Computed values

4H-SiC [P63mc], interstitial O next to interstitial O, 4H polytype, charge -1, spin 1/2, about C1 symmetry by PBEsol on HSE06 geometries (remark: this charge is never the stable one) -> total carbon spin population 0.63 electrons, total oxygen spin population 0.24 electrons, total silicon spin population 0.13 electrons
orthorhombic Si₂N₂O [Cmc2₁, no. 36], V_O–C_N, q = 0, S = 1/2, approximately C1 symmetry by HSE -> total carbon spin population 0.78 electrons, total nitrogen spin population 0.11 electrons, total oxygen spin population 0.04 electrons, total silicon spin population 0.07 electrons
diamond (C), point defect Cu_C, charge state -2, total spin 1/2, point group approx. Cs by HSE -> total carbon spin population 0.60 electrons, total copper spin population 0.40 electrons
alpha-quartz SiO2 [P3221], C on Si's site, charge -1, spin 1/2, about C1 symmetry by PBEsol on HSE06 geometries (remark: this charge is never the stable one) -> total carbon spin population 0.62 electrons, total oxygen spin population 0.34 electrons, total silicon spin population 0.04 electrons
beta-Si₃N₄, point defect Cᵢ, charge state 0, S = 1, approximately Cs symmetry by r²SCAN on HSE06 geometries -> total carbon spin population 0.11 electrons, total nitrogen spin population 1.69 electrons, total silicon spin population 0.20 electrons